First-principles data

## niobium cobalt boride NbCo2B4 in #71
DFT (r2SCAN) results
bulk modulus B: 304 GPa

## intermetallic TiIr4Al3 in #139
DFT (r2SCAN) results
bulk modulus B: 249 GPa

## intermetallic YNiGaAl3 in #63
DFT (r2SCAN) results
bulk modulus B: 97 GPa

## intermetallic Os4Al13 in #12
DFT (r2SCAN) results
bulk modulus B: 160 GPa

## Al2Ir2NiZr3Mg in #38
DFT (r2SCAN) results
bulk modulus B: 148 GPa

## barium silver silicide BaAg6Si2 in #123
DFT (r2SCAN) results
bulk modulus B: 81 GPa

## strontium nickel silicide SrNi6Si4 in #187
DFT (r2SCAN) results
bulk modulus B: 163 GPa

## C12H12Ag2N8Zn in #114
r²SCAN+rVV10 results
bulk modulus B: 22 GPa

## BaCaF4 in P4/mmm
DFT (r2SCAN) results
bulk modulus B: 72 GPa

## Zr5Ge2Te in #140
DFT (r2SCAN) results
bulk modulus B: 128 GPa

## InPTe4 in #112
r²SCAN+rVV10 results
bulk modulus B: 16 GPa

## LiCoSO5H in #14
r²SCAN+U results
bulk modulus B: 59 GPa

## calcium tin sulfide CaSn3S4 in #6
r²SCAN+rVV10 results
bulk modulus B: 44 GPa

## intermetallic Ba2Sr3GaAl5 in #187
DFT (r2SCAN) results
bulk modulus B: 33 GPa

## calcium iridium gallium arsenide CaIr2GaAs in #129
DFT (r2SCAN) results
bulk modulus B: 149 GPa

## intermetallic Zn2Ga5Al4 in #2
DFT (r2SCAN) results
bulk modulus B: 72 GPa